Computed values

Cu₂SiO₃ (P4̄2m, no. 111) by DD-r2SCANH with spin-orbit coupling => calculated electronic band gap 5.82 eV